{"compound": "(100) surface of Si₀.₅Ge₀.₅ in the 2×1 reconstruction with one H at each end of every dimer", "system": "etch step (*Si)2SiF2 + HF(g) + H2O(g) → (*Si)SiF3 + *SiH + H2O(g) (HF breaking the Si-Si back bond, with H2O as the proton's relay; once the site has reacted with 1 HF), reactant geometry at Si: r(Si–F) = 1.60, 1.61 Å and r(Si–Si) = 2.34, 2.35 Å, scissile bond 2.35 Å, A_cell = 1.22 nm²", "method": "rev-vdW-DF2//r2SCAN+rVV10", "remark": "not checked against measurements; one random arrangement of the alloy", "ΔE_ads of the co-adsorbed reactant pair (negative if favorable) [eV]": -0.81, "overall reaction energy (isolated reactants to isolated products) [eV]": -1.10, "final-state energy relative to the separated reactants (products still adsorbed) [eV]": -1.23, "desorption energy of the gas-phase product [eV]": 0.13}